DFT results

With rev-vdW-DF2, we obtain for SiH2Cl2 on the Si-terminated PtSi(011) surface (axes b < a < c) with a precoverage of 6.3 Cl per nm² (1.58 nm² cell) (remark: the surface itself rearranges) a net atoms-in-molecules (AIM) charge of the adsorbate of -0.01 e, a ΔΦ (after minus before adsorption) of 0.22 eV and a highest adsorbate normal-mode frequency (harmonic approximation) of 2220 cm⁻¹. With PBE0-D3(BJ) on r2SCAN+rVV10 geometries, we obtain for the reaction P=O + H2 → P(H)-OH of one molecule with one P=O bond in BPSG with an atomic ratio B:P:Si = 3:2:14 (modeled as Si28B6P4O75) (at one 1.46 Å bond picked as typical, with the attacked P bonded to 4 O, and the double bond's O to 1 P) (remark: the glass is a bond-switching model) a calculated Eg(Γ) before the molecule arrives of 7.73 eV, a calculated reactant-state energy gap of the cell at the Gamma point (molecule alongside) of 7.78 eV, a calculated transition-state band gap at Γ of 6.33 eV and a calculated supercell band gap at Γ in the product state of 7.73 eV. Calculations on Co(CO)3(NO)* dissociation into Co(CO)3* and NO* on the Co/Si-terminated CoSi2(110) surface with harmonic transition-state theory on RPBE//rev-vdW-DF2 (remark: the saddle has no imaginary mode on a rigid slab; it probably has a faster way to split) yield a log10 kb (s⁻¹ per site, unit coverages) at 300 °C of 4.5 and a log10 γ at 300 °C, γ = reaction probability per gas-surface collision of 0.0. Calculations on Ca on Y's site next to Si on Y's site in cubic Y2O3 (space group Ia-3) (charge -1, spin 1/2, on the Y site with 6 O at a mean 2.28 Å and the Y site with 6 O at a mean 2.28 Å, about C1 symmetry, nucleus: O with 4 Y at 2.21 to 2.30 Å, 4.18 Å from the atom with the most spin) with r2SCAN on HSE06 geometries (remark: this charge is never the stable one; the sign means little, as η is near 1) yield a ¹⁷O NQCC of 0.89 MHz.